First-principles data

gallium phosphide (GaP) [#216], P primary knock-on atom (PKA), bonded to 4 Ga, 144-atom cell at 0 K, kicked about 3° off [111], 68° from pointing at a bonded neighbour, on a line that passes 2.0 Å from the Ga atom 4.0 Å ahead, one trajectory after a recoil of 11.9 eV | RPBE on r2SCAN geometries (remark: not checked against measurements) | highest potential energy of any trajectory frame, referenced to the ideal crystal: 9.65 eV
BN [#216], B primary knock-on atom (PKA), bonded to 4 N, 184-atom cell at 0 K, kicked about 3° off [-1-1-1], 68° from pointing at a bonded neighbour, on a line that passes 0.2 Å from the N atom 4.7 Å ahead, one trajectory after a recoil of 61.6 eV | HSE06 on r2SCAN geometries (remark: not checked against measurements) | highest potential energy of any trajectory frame, referenced to the ideal crystal: 44.54 eV
AlAs [F-43m], recoiling As atom, bonded to 4 Al, 144-atom cell at 0 K, kicked along [0.75 0.4 1], 54° from pointing at a bonded neighbour, on a line that passes 1.4 Å from the As atom 3.8 Å ahead, one trajectory after a recoil of 17.2 eV | PBEsol on r2SCAN geometries (remark: not checked against measurements) | highest potential energy of any trajectory frame, referenced to the ideal crystal: 11.94 eV
MoS2, recoiling S atom, 2H polytype, bonded to 3 Mo, 150-atom cell at 0 K, at r2SCAN+rVV10's lattice, kicked about 3° off the line of one of its bonds, towards that neighbour, 3° from pointing at a bonded neighbour, 47° from the c axis, on a line that passes 0.1 Å from the Mo atom 2.4 Å ahead, one trajectory after a recoil of 24.8 eV | r2SCAN molecular dynamics | PE at 3.71 fs, referenced to the perfect lattice: 2.22 eV | PE at 5.69 fs, referenced to the perfect lattice: 6.56 eV | PE at 7.98 fs, referenced to the perfect lattice: 14.77 eV | PE at 12.42 fs, referenced to the perfect lattice: 15.25 eV | PE at 18.01 fs, referenced to the perfect lattice: 3.32 eV | PE at 26.26 fs, referenced to the perfect lattice: 6.06 eV
Si₂N₂O, O primary knock-on atom (PKA), sinoite structure, axes c < b < a, bonded to 2 Si, 200-atom cell at 0 K, kicked about 3° off [001], 79° from pointing at a bonded neighbour, on a line that passes 0.2 Å from the O atom 4.8 Å ahead, one trajectory after a recoil of 17.2 eV | DFT (r2SCAN) (remark: not checked against measurements; may be off, as a trajectory didn't conserve energy well) | highest potential energy of any trajectory frame, referenced to the ideal crystal: 14.02 eV
magnesium oxide (MgO) [#225], O primary knock-on atom (PKA), bonded to 6 Mg, 184-atom cell at 0 K, kicked along [0.63 1 -0.58], 40° from pointing at a bonded neighbour, on a line that passes 0.9 Å from the Mg atom 3.5 Å ahead, one trajectory after a recoil of 81 eV | DFT (r2SCAN) (remark: not checked against measurements) | highest potential energy of any trajectory frame, referenced to the ideal crystal: 53.05 eV
aluminum antimonide (AlSb) [#216], Al primary knock-on atom (PKA), bonded to 4 Sb, 144-atom cell at 0 K, kicked along [0.27 -0.77 1], 48° from pointing at a bonded neighbour, on a line that passes 1.1 Å from the Al atom 4.2 Å ahead, one trajectory after a recoil of 9.95 eV | HSE06 on r2SCAN geometries (remark: not checked against measurements) | highest potential energy of any trajectory frame, referenced to the ideal crystal: 8.69 eV
aluminum fluoride (AlF₃), F primary knock-on atom (PKA), α-AlF3 structure, bonded to 2 Al, 176-atom cell at 0 K, kicked about 3° off [10-10], 49° from pointing at a bonded neighbour, on a line that passes 0.3 Å from the F atom 5.0 Å ahead, one trajectory after a recoil of 29.7 eV | DFT (r2SCAN) (remark: not checked against measurements) | highest potential energy of any trajectory frame, referenced to the ideal crystal: 22.30 eV
Sb₂Te₃, Te primary knock-on atom (PKA), tetradymite structure, bonded to 6 Sb, 140-atom cell at 0 K, at r2SCAN+rVV10's lattice, kicked about 3° off [11-20], 45° from pointing at a bonded neighbour, on a line that passes 0.2 Å from the Te atom 4.3 Å ahead, one trajectory after a recoil of 22.6 eV | PBEsol on r2SCAN geometries (remark: not checked against measurements) | highest potential energy of any trajectory frame, referenced to the ideal crystal: 13.14 eV
gallium antimonide (GaSb) [#216], Ga primary knock-on atom (PKA), bonded to 4 Sb, 144-atom cell at 0 K, kicked about 3° off [111], 3° from pointing at a bonded neighbour, on a line that passes 0.1 Å from the Sb atom 2.6 Å ahead, one trajectory after a recoil of 14.3 eV | r2SCAN molecular dynamics (remark: the pseudopotentials are a few % off in the closest collision) | PE at 6.61 fs, referenced to the perfect lattice: 1.02 eV | PE at 8.47 fs, referenced to the perfect lattice: 1.85 eV | PE at 12.41 fs, referenced to the perfect lattice: 4.67 eV | PE at 17.16 fs, referenced to the perfect lattice: 8.86 eV | PE at 26.77 fs, referenced to the perfect lattice: 5.90 eV | PE at 38.44 fs, referenced to the perfect lattice: 1.69 eV
indium gallium zinc oxide (InGaZnO₄), O primary knock-on atom (PKA), layered, Ga/Zn-ordered structure, axes b < a < c, bonded to 2 Ga and 2 Zn, 182-atom cell at 0 K, kicked along [0.08 1 0.03], 40° from pointing at a bonded neighbour, on a line that passes 0.6 Å from the O atom 3.2 Å ahead, one trajectory after a recoil of 17.2 eV | DFT (r2SCAN) (remark: not checked against measurements; may be off, as a trajectory didn't conserve energy well; may depend on the k-points and the cell's size) | highest potential energy of any trajectory frame, referenced to the ideal crystal: 13.08 eV
indium gallium arsenide (InGaAs₂), In primary knock-on atom (PKA), CuAu-ordered zinc blende structure, bonded to 4 As, 144-atom cell at 0 K, kicked about 3° off [100], 56° from pointing at a bonded neighbour, on a line that passes 1.9 Å from the As atom 4.5 Å ahead, one trajectory after a recoil of 18.8 eV | r2SCAN molecular dynamics | PE at 835.47 fs, referenced to the perfect lattice: 9.30 eV